MnSe (P63/mmc) by PBE (remark: not the ground state) => mass per unit volume 5.846 g cm⁻³, average nearest-neighbor distance ⟨dNN⟩ 2.671 Å, a-axis length 3.852 Å, c lattice constant 5.919 Å, average nearest-neighbor distance at the 6-coordinate Se site 2.671 Å; vs experiment: a = 3.87, c = 6.3 Å (NiAs type, powder, 4.2 K, neutron diffraction); MnSe (Fm-3m): density 5.59 g/cm³